formula  space group  functional  remark  result
BaSrSiO₄  P2₁2₁2₁  HSE06 hybrid DFT  -  calculated minimum direct band gap 6.63 eV; calculated electronic band gap E_g with SOC included 6.63 eV
SrAu₆Si  R-3m  r2SCAN meta-GGA  -  ρλ product along the least favorable axis 22.3 ×10⁻¹⁶ Ω m²
C₉H₈Cl₃NO₂  P-1  r²SCAN+rVV10  -  modulus of rigidity 5.8 GPa; Young's modulus 15.2 GPa; Poisson's coefficient ν 0.30; theoretical density 1.75 g/cm³; B 12.5 GPa; universal elastic anisotropy index 2.8
SrPr₂Sc₂O₇  I4/mmm  r²SCAN shifted to the HSE06 gap  -  refractive index at 589 nm (E ⊥ c) 2.04; c-axis refractive index at 589 nm 2.08
C₁₅H₁₂ClN₅O  P2₁  r²SCAN+rVV10  -  effective mass of electrons along the crystallographic a axis 2.2 m₀; electron effective mass along [010] 3.4 m₀
Pd2Tl  Pnma  r2SCAN meta-GGA  -  L* 81; redness (a*) 1; b* 5; CIELAB chroma 5
Pb₂IrF₈  C2/m  r²SCAN shifted to the HSE06 gap  -  calculated optical absorption onset relative to E_g 0.02 eV; direct absorption edge (α = 10 μm⁻¹) 5.27 eV; α_direct at λ = 589 nm 2.5 per μm; η_max of an ideal 0.5 μm thick solar cell (direct transitions only) 8.7 %
Ag₂BiCuF₈  P-1  r²SCAN+U  -  ρλ product along the least favorable axis 175 ×10⁻¹⁶ Ω m²; transport spin polarisation 100 %
Rb4RhSbCl12  P4/mmm  r²SCAN+rVV10  -  Rb 4p orbital occupancy per atom 6.0; occupied Rb 4p band centre relative to the VBM -9.82 eV; Rh 4d orbital occupancy per atom 7.6; occupied Rh 4d band centre relative to the VBM -1.95 eV; Sb 5s orbital occupancy per atom 0.9; occupied Sb 5s band centre relative to the VBM -10.13 eV
CsRbAu2  Amm2  r2SCAN meta-GGA  -  ⟨V_Bader⟩(Cs) 39.7 Å3; ⟨V_Bader⟩(Rb) 30.9 Å3; ⟨V_Bader⟩(Au) 40.7 Å3
Hf₂GeSb  P6₃/mmc  r2SCAN meta-GGA  metallic, and in good metals electrons carry most of the heat  bulk/shear modulus ratio 1.75; longitudinal wave velocity 4.41 km s⁻¹; shear-wave speed c_s 2.51 km s⁻¹; average speed of sound 2.79 km s⁻¹; Debye characteristic temperature 296 K; lower limit of lattice thermal conductivity 0.67 W m-1 K-1
Nb₆Mo₅Ru  Immm  r2SCAN meta-GGA  -  unscreened Drude plasma energy 6.49 eV; unscreened plasma energy (minimum over polarisation directions) 6.30 eV; lowest plasmon energy 10.90 eV; Q_LSP (−ε′/ε″) at 633 nm 0.14; solar absorptance of an opaque sample 33 %; visible transmittance T_vis at a film thickness of 10 nm 17 %
La₆CoZn₂  P-62m  r2SCAN meta-GGA  -  lanthanum 5d density of states at the Fermi energy per eV per lanthanum atom 1.21; lanthanum 4f density of states at the Fermi energy per eV per lanthanum atom 0.12; cobalt 3d density of states at the Fermi energy per eV per cobalt atom 0.82; zinc 3d density of states at the Fermi energy per eV per zinc atom 0.012
AgBi₂TeS₃  R-3m  r²SCAN+rVV10  -  Re ε_r at 633 nm wavelength 13; imaginary part of the dielectric function at 633 nm 4.0
Na₄HfTe₄  I-42m  r²SCAN+rVV10 shifted to the HSE06 gap  -  refractive index n (λ → ∞) 2.12; optical dielectric constant 4.51; refractive index at 589 nm 2.29; double refraction at long wavelengths 0.016; Δn(589 nm) 0.019; Abbe number V_d 8.0
RhPtSn₂  P-3m1  r2SCAN meta-GGA  -  mean atomic volume 20 Å³/atom
Sc₂MgMn  P4/mmm  r2SCAN meta-GGA  -  formation enthalpy -0.1 eV/atom
NdPS  Pnma  r2SCAN meta-GGA  -  splitting of the top two valence bands 0.00 eV
Cs₃RbAg₂Sb₂  Pm  r²SCAN+rVV10 shifted to the HSE06 gap  -  calculated optical absorption onset relative to E_g 0.22 eV; direct absorption edge (α = 10 μm⁻¹) 2.34 eV; α_direct at λ = 589 nm 1.6 per μm; η_max of an ideal 0.5 μm thick solar cell (direct transitions only) 22.0 %
SrLa₂H₈  Immm  r2SCAN meta-GGA  -  m_h* (∥ a) 0.27 m₀; hole mass along the b-axis 0.63 m₀; hole effective mass along the c axis 0.97 m₀
Cu₃Au  Pmmn  r2SCAN meta-GGA  -  L* 85; redness (a*) -1; b* 6; CIELAB chroma 6
NiAu₂GaO₄  P-3m1  r²SCAN+U  -  maximum sphere-projected spin moment 1.45 Bohr magnetons
Ta₂Ru₃Ga  P4/mmm  r2SCAN meta-GGA  -  mean atomic volume 15 Å³/atom
Na₂MgHfO₄  P2/m  r2SCAN meta-GGA  -  electron effective mass along [010] 0.49 m₀; electron effective mass at 9° from [101] 2.2 m₀; electron effective mass at 12° from [10−1] 11 m₀